Calculated properties

* HCOOH* dissociation to HCOO* and H* on the Mo(321) surface at a Cp precoverage of 2.4 nm⁻², slab cell with a surface area of 1.67 nm²: harmonic transition-state theory on rev-vdW-DF2 (remark: this method missed its lab check on clean surfaces' barriers; the layer has a lower arrangement that the search missed; any barrier to entering the layer is left out) log10 of the reaction probability per collision from the gas (300 °C, if the layer doesn't block it) 0.0
* the reaction Ru(EtCp)(dmpd)* → Ru(EtCp)* + dmpd* on Ru(10-15) precovered with 1.2 dmpd per nm², 1.69 nm² cell, dmpd: 2,4-dimethylpentadienyl: harmonic transition-state theory on RPBE//rev-vdW-DF2 (remark: may be too fast, as any rise to the separated fragments isn't counted) log10 of the reaction probability per collision from the gas (300 °C, if the layer doesn't block it) -23.6